Within r2SCAN+rVV10, the reaction N-H* + ZrCp(NMe2)3 → N-Zr(NMe2)3* + CpH (ZrCp(NMe2)3 = (cyclopentadienyl)tris(dimethylamido)zirconium) on amorphous Si3N4 surface with 4.3 NH2 nm⁻² and 4.3 NH nm⁻² (1.16 nm² cell) (remark: one patch of a glass that a learned potential made; the slab has a lower form) is found to have a dTS(H–C) of the bond formed in the reaction of 1.36 angstrom, a dTS(Zr–N) of the bond formed in the reaction of 2.50 angstrom, a dTS(N–H) of the bond cleaved in the reaction of 1.42 angstrom and a lower limit of the transition-state imaginary frequency of 1180 cm^-1.
Within r2SCAN+rVV10, the reaction O-H* + O-AlMe2* → (O)2AlMe* + CH4 (later ligand exchange; following O-H* + AlMe3 → O-AlMe2* + CH4; the grafted Al is bonded to one O and one OH of the surface) on hydroxyl-covered α-Al2O3(0001) surface bearing 15.3 bridging OH groups nm⁻² (1.37 nm² cell) is found to have a d(H–C) at the TS (bond formed) of 1.45 angstrom, a d(Al–O) at the TS (bond formed) of 2.04 angstrom, a TS bond length of the O–H bond that is cleaved of 1.17 angstrom, a TS bond length of the Al–C bond that is cleaved of 2.21 angstrom and a lower bound on the TS imaginary frequency of 995 cm^-1.
Within r2SCAN+rVV10, the reaction C4H11O2Si* + H* → C4H10 + H2O2Si* at a full inhibitor layer of butyltrihydroxysilane (bound by Si(nBu)(OH)3 + H* → SiC4H11O2* + H2O; 2.8 per nm²) on amorphous SiO2 with 4.1 OH/nm² (1.45 nm² cell) (remark: one patch of a glass that a learned potential made; the slab has a lower form) is found to have a dTS(H–C) of the bond formed in the reaction of 1.33 angstrom, a dTS(Si–C) of the bond cleaved in the reaction of 2.05 angstrom, a dTS(O–H) of the bond cleaved in the reaction of 1.31 angstrom and a lower limit of the transition-state imaginary frequency of 1047 cm^-1.
The reaction O-GaMe2* + H2O → O-GaMe(OH)* + CH4 (co-reactant's ligand exchange; following O-H* + GaMe3 → O-GaMe2* + CH4; the grafted Ga is bonded to one O and one OH of the surface) on hydroxylated (010) surface of β-Ga2O3 with terminal and bridging OH densities of 5.8 and 5.8 nm⁻², respectively (1.37 nm² cell) was studied in r2SCAN+rVV10, where its d(H–C) at the TS (bond formed) equals 1.34 angstrom, its d(Ga–O) at the TS (bond formed) equals 2.96 angstrom, its TS bond length of the O–H bond that is cleaved equals 1.31 angstrom, its TS bond length of the Ga–C bond that is cleaved equals 2.21 angstrom and its lower bound on the TS imaginary frequency equals 1000 cm^-1.
Within r2SCAN+rVV10, the reaction Ru(CO)3(dmbd·H)* + H2 → RuH(CO)3* + dmbd·H2 on amorphous Ta2O5 with 4.7 OH per nm², carrying the product of O-H* + Ru(dmbd)(CO)3 → O-Ru(CO)3(dmbd·H)* (1.27 nm² cell) (remark: one patch of a glass that a learned potential made; the precursor's own reaction is doubtful; the slab has a lower form) is found to have a dTS(H–C) of the bond formed in the reaction of 1.65 angstrom, a dTS(Ru–H) of the bond formed in the reaction of 1.72 angstrom, a H-H separation in the transition state, bond broken in the reaction of 0.99 angstrom, a dTS(Ru–C) of the bond cleaved in the reaction of 2.37 angstrom, a lower limit of the transition-state imaginary frequency of 764 cm^-1 and a ΔZPE‡ relative to the separated reactants of 0.11 eV.
The reaction O-H* + BuCHCH2 → O-(BuCHCH2·H)* (BuCHCH2 = 1-hexene) on amorphous HfO2 with 6.7 OH/nm² (1.19 nm² cell) was studied in r2SCAN+rVV10 (remark: one patch of a glass that a learned potential made), where its dTS(H–C) of the bond formed in the reaction equals 1.29 angstrom, its dTS(C–O) of the bond formed in the reaction equals 2.05 angstrom, its dTS(O–H) of the bond cleaved in the reaction equals 1.30 angstrom, its lower limit of the transition-state imaginary frequency equals 882 cm^-1 and its ΔZPE‡ relative to the separated reactants equals -0.02 eV.
The reaction O-H* + Ru(PhEt)(Et-chd) → O-Ru(PhEt)(Et-chd·H)* (Ru(PhEt)(Et-chd) = (1-ethyl-1,4-cyclohexadiene)(ethylbenzene)ruthenium) on Cu2O(100) with 5.6 bridging OH per 100 Å² (model for the native oxide on copper) (1.43 nm² cell) was studied in r2SCAN+rVV10, where its dTS(H–C) of the bond formed in the reaction equals 1.15 angstrom, its dTS(Ru–O) of the bond formed in the reaction equals 2.99 angstrom, its dTS(O–H) of the bond cleaved in the reaction equals 1.79 angstrom, its lower limit of the transition-state imaginary frequency equals 248 cm^-1 and its ΔZPE‡ relative to the separated reactants equals -0.01 eV.
Within r2SCAN+rVV10, the reaction C6H17N2Si* + H2 → SiMe2(NMe2)2 + H* at a full inhibitor layer of bis(dimethylamino)dimethylsilane (bound by SiMe2(NMe2)2 → SiC6H17N2* + ½ H2; 2.0 per nm²) on bare molybdenum(110) (1.54 nm² cell) is found to have a dTS(H–C) of the bond formed in the reaction of 1.40 angstrom, a H-H separation in the transition state, bond broken in the reaction of 2.39 angstrom, a shorter of the two scissile carbon–molybdenum bond distances at the transition state of 2.47 angstrom, a carbon–molybdenum distance in the transition state for the longer of the two such bonds broken in the reaction of 3.43 angstrom, a shorter of the two scissile nitrogen–molybdenum bond distances at the transition state of 2.40 angstrom and a nitrogen–molybdenum distance in the transition state for the longer of the two such bonds broken in the reaction of 2.48 angstrom.